First-principles data

compound  space group  functional  computed smallest direct gap [eV]
SrThF6  C2/m  HSE  9.01
Cs3Si2O3(OH)5  Cm  HSE  5.75